DFT results

InTe, sheet / PBE / VBM depth below vacuum: 5.0 eV
SnSe2, two-dimensional crystal / PBEsol / VBM depth below vacuum: 6.0 eV
GeSiCS, two-dimensional crystal / r2SCAN (remark: doubtful) / VBM depth below vacuum: 3.8 eV
Sn2S3Se, two-dimensional crystal, biaxial strain ε∥ = +2% / LDA (remark: doubtful) / VBM depth below vacuum: 6.6 eV
SnS2, sheet / r2SCAN / VBM depth below vacuum: 7.1 eV
GeSe, sheet, +1% biaxial strain in its plane / PBE / VBM depth below vacuum: 4.7 eV
Ga6TeSe2S3, two-dimensional crystal / r2SCAN+D3(BJ) (remark: doubtful) / VBM depth below vacuum: 6.3 eV
NbReS4, two-dimensional crystal, biaxial strain ε∥ = +1.6% / r2SCAN / VBM depth below vacuum: 5.8 eV